DFT results

Within r2SCAN, the scandium titanium nitride ScTi<sub>3</sub>N<sub>4</sub> in Cmmm, #65 is found to have a calculated density of 5.15 g/cm^3, a decomposition energy (negative if stable) of 11 meV per atom, a crystal binding energy relative to isolated atoms of 6.64 eV/atom and a total DOS at the Fermi energy of 0.38 per eV per atom.
Within r2SCAN, MoRu<sub>5</sub>Al<sub>7</sub> intermetallic in P4/nmm, #129 is found to have a calculated density of 7.34 g/cm^3, a decomposition energy (negative if stable) of 51 meV per atom, a crystal binding energy relative to isolated atoms of 5.44 eV/atom and a total DOS at the Fermi energy of 0.31 per eV per atom.
Within B3LYP, Ac1 Ba16 F1 O47 Sn15 in P1, #1 is found to have a calculated density of 6.92 g/cm^3 and a decomposition energy (negative if stable) of 30 meV per atom.
Within r2SCAN, B2 N3 Si1 in P-6, #174 is found to have a calculated density of 2.43 g/cm^3, a decomposition energy (negative if stable) of 103 meV per atom and a crystal binding energy relative to isolated atoms of 6.43 eV/atom.
the sodium lithium cadmium telluride NaLiCdTe<sub>2</sub> in Cmc2<sub>1</sub>, #36 was studied in r²SCAN+rVV10, where its calculated density equals 4.81 g/cm^3, its decomposition energy (negative if stable) equals 37 meV per atom and its crystal binding energy relative to isolated atoms equals 2.70 eV/atom.
Within r²SCAN+U, the barium bismuth oxide Ba<sub>2</sub>Bi<sub>2</sub>O<sub>5</sub> in Pnnm, #58 is found to have a calculated density of 7.84 g/cm^3 and a decomposition energy (negative if stable) of 25 meV per atom.
Within r2SCAN, the thallium vanadium oxide Tl<sub>3</sub>VO<sub>4</sub> in P6<sub>3</sub>, #173 is found to have a calculated density of 7.03 g/cm^3, a decomposition energy (negative if stable) of -42 meV per atom and a crystal binding energy relative to isolated atoms of 4.47 eV/atom.
Ni6GaO8 in Fm-3m was studied in r2SCAN, where its calculated density equals 6.46 g/cm^3, its decomposition energy (negative if stable) equals 79 meV per atom, its crystal binding energy relative to isolated atoms equals 4.79 eV/atom and its total DOS at the Fermi energy equals 0.51 per eV per atom.